Simulation summary

compound & space group & functional & bulk modulus B [GPa] \\
\hline
ZnZr5ScSb & C2, no. 5 & r2SCAN+rVV10 & 94 \\
CoCaB2 & Pnma, no. 62 & r2SCAN meta-GGA & 120 \\
Na3TaO4 & I-43m & r2SCAN meta-GGA & 74 \\
Mo2MgO4 & Fd-3m, no. 227 & r2SCAN+U & 158 \\
CoSbSe & Pmn2_1, no. 31 & r2SCAN+rVV10 & 115 \\
NbLi3O4 & I-43m, no. 217 & r2SCAN meta-GGA & 104 \\
NiGd4Si3O13 & P6_3, no. 173 & r2SCAN meta-GGA & 143 \\
BeLiP & P4/nmm, no. 129 & r2SCAN+rVV10 & 65 \\
ScPd & Pm-3m & r2SCAN meta-GGA & 122 \\
Ti8N7 & C2/m, no. 12 & r2SCAN meta-GGA & 258 \\
Th2Cu2Ce5O16 & Fddd, no. 70 & r2SCAN+U & 177 \\
Na7EuBe8SiO4(AsO4)7 & P1 & r2SCAN meta-GGA & 68 \\